Computed values

According to r²SCAN, Mg4Pd3Au2 (C2/m, monoclinic) has a stiffness coefficient c11 of 151 GPa, a stiffness coefficient c12 of 93.6 GPa, a stiffness coefficient c13 of 70.5 GPa, a stiffness coefficient c22 of 148 GPa, a stiffness coefficient c23 of 80.7 GPa and a stiffness coefficient c33 of 174 GPa. According to r2SCAN+rVV10, Tl3PaGe2Te6 (C2/m) has a volume of 32.6 Å³ per atom.